Calculated properties

According to DFT-HSE06, Au substituting for Cu (site 2 of 2) in BaSr3Cu2 [C2/m] (1 in 12) has a DOS within ~0.4 eV of E$_{F}$ of 0.720 states/eV per atom.

According to DFT-PBEsol, the (001) surface of AgAuTe [C2/m] (11.1 Å film) has a work function of 4.95 eV.

According to DFT-PBEsol, MgCdPbHgSe$_{4}$ [I$\bar{4}$] has a volume per atom of 30.2 Å³/atom.

According to DFT-r2SCAN, a (100)-oriented surface of Ir$_{8}$Rh$_{2}$Co [C2/m] (13.2 Å thick layer) has a γ$_{surf}$ of 2.97 J/m².

At the DFT (LDA) level, Cd3Zn2SeTe2S2 [Pm] (remark: doubtful: it includes the strain energy of another functional's geometry) shows an enthalpy of mixing ΔH$_{mix}$ from the R3m end members Cd$_{3}$Zn$_{2}$SeTe$_{4}$ and Cd$_{3}$Zn$_{2}$SeS$_{4}$ of 29.22 meV per atom.

According to DFT-PBEsol, a (010)-oriented surface of Ta$_{2}$Pd [Fmmm] (12.8 Å thick layer) has a DOS within ~0.2 eV of E$_{F}$ of 0.833 states/eV per atom.

According to DFT-HSE06, the (001) surface of YZn2Ge2 [Cmcm] (6.0 Å film) (remark: doubtful: it includes the strain energy of another functional's geometry) has a γ$_{surf}$ of 1.18 J/m².

According to DFT-HSE06, a (001)-oriented surface of Pt$_{8}$In [I4/mmm] (7.9 Å thick layer) has a work function of 5.41 eV.

According to DFT-HSE06, a Se-for-Te substitution (next to 1 Ag and 3 Pt) in Pt$_{3}$Ag$_{3}$Te$_{8}$ [R$\bar{3}$m] (1 in every 16 substituted) has a DOS within ~0.4 eV of E$_{F}$ of 0.385 states/eV per atom.

At the DFT-r2SCAN level, a (110)-oriented surface of Hf$_{3}$Si [I$\bar{4}$] (7.6 Å thick layer) shows a DOS within ~0.2 eV of E$_{F}$ of 0.892 states/eV per atom.

According to DFT-HSE06, double perovskite Ba$_{2}$YOsO$_{6}$ (remark: not the ground state; doubtful: it includes the strain energy of another functional's geometry) has a formation energy from the elements of -2.59 eV atom⁻¹.

According to MACE-MPA-0 (machine-learned potential), Cl substituting for N (next to 3 Nb and 3 Ta) in TaNb2CN2 [P-6m2] (1 in 16) has a substitutional energy of 3.56 eV.

According to SevenNet-0+D3(BJ) (machine-learned potential), LaAgSeTe [R$\bar{3}$m] has a lowest optical phonon frequency at Γ (imaginary shown as negative) of 20.14 cm^-1.

At the DFT-HSE06 level, a (010)-oriented surface of GaAlS$_{2}$Se [Cm] (11.2 Å thick layer) shows a computed lowest direct bandgap of 2.919 eV.

According to r2SCAN+rVV10, ScInMn$_{2}$O$_{6}$ [R3] has a largest local spin magnetic moment μ$_{spin}$ of 4.016 Bohr magnetons.

At the DFT-r2SCAN level, a (001)-oriented surface of NiCu [C2/m] (3.8 Å thick layer) shows a DOS within ~0.2 eV of E$_{F}$ of 0.980 states/eV per atom, an electron spin polarization in an energy window around E$_{F}$ of -67.68 % and a largest local spin magnetic moment μ$_{spin}$ of 0.609 Bohr magnetons.